Computed values

Q: What does SOGGA give for Pb_Ga in tetragonal TaZn2Ga4 (No. 139) (substituted fraction x = 1/16)?
A: The average DOS within approximately ±0.4 eV of the Fermi level is 0.382 states/eV per atom.

Task: estimate the LAK result for tetragonal SbH4Br (No. 129) (remark: doubtful: it includes the strain energy of another functional's geometry).
Answer: ΔHf 0.00 eV per atom

Q: What does HISS give for the (110) surface plane of tetragonal Ti3Au5 (No. 123) (4.8 Å thick layer) (remark: doubtful: it includes the strain energy of another functional's geometry)?
A: The surface energy γ is 1.13 J/m².

Q: What does DFT (LDA) give for a neutral Zn vacancy in BeZnS2 (I-42d) (32-atom cell) (remark: doubtful)?
A: The net μ_spin per cell is 0.222 μ_B and the max. atomic spin moment ms is 0.029 μ_B.

Task: estimate the vdW-DF-C09 result for CsTaCl6 (C2/m) (remark: doubtful: it relaxed to a cell whose proportions differ from the given one's by over 8%).
Answer: harmonic average of the effective mass of holes over crystal directions 1.321 mₑ

Q: What does BLYP give for the (10-10) surface plane of trigonal LaScPd2Ga2 (No. 164) (15.4 Å thick layer)?
A: The calculated Eg is 0.00 eV.

Q: What does HSEsol give for the (110) surface of TiAgZnIn (P4mm) (6.3 Å film)?
A: The WF is 4.18 eV.

Q: What does DFT-r2SCAN give for neutral V_O in trigonal SrPt2O6 (No. 162) (27-atom simulation cell)?
A: The maximum host-atom displacement Δr_max is 0.205 Å.

Q: What does SCAN+rVV10 give for V2WMoTe8 (P3m1)?
A: The max. atomic spin moment ms is 1.291 μ_B.

Q: What does DFT-PBEsol give for Hf_Y in a sheet of Y2CI2 (substituted fraction x = 1/14) (remark: doubtful)?
A: The net μ_spin per cell is 0.236 μ_B and the max. atomic spin moment ms is 0.007 μ_B.

Task: estimate the r2SCAN-L result for tetragonal Nb4VIr5 (No. 123).
Answer: average DOS within approximately ±0.2 eV of the Fermi level 0.912 states/eV per atom

Q: What does DFT-r2SCAN give for Cl_F (site 1 of 5) in monoclinic NaZr2TiF11 (No. 12) (substituted fraction x = 1/22)?
A: The unit-cell parameter a is 9.334 Å, the lattice constant b is 6.734 Å, the c lattice constant is 8.005 Å, the average distance from the dopant site to its 2 nearest neighbors is 2.590 Å and the atomic volume change ΔΩ/Ω0 is 0.519 %.